Computed values

Q: What does DFT (r2SCAN) give for interstitial Si (Si_i) in W5N6 [P63/mcm, #193]?
A: The binding energy of one added Si atom is -3.65 eV, the volume that one added Si atom takes up is 7.5 Å³ and the change of the cell's net moment with one Si atom added is 0.00 μB.

Task: estimate the DFT (r2SCAN) result for interstitial Si in Mn3C2 [R-3c] (remark: with the framework broken).
Answer: binding energy of one added Si atom -2.76 eV

Q: What does DFT (r2SCAN) give for the Si self-interstitial (Si_i) in FeB-type TiSi [Pnma, #62]?
A: The binding energy of one added Si atom is -3.76 eV, the volume that one added Si atom takes up is 17.5 Å³ and the change of the cell's net moment with one Si atom added is 0.00 μB.

Task: estimate the DFT (r2SCAN) result for the Si self-interstitial (Si_i) in Ti2GeSi3 [Pmmn, #59].
Answer: binding energy of one added Si atom -4.29 eV, volume that one added Si atom takes up 20.3 Å³ and change of the cell's net moment with one Si atom added 0.00 μB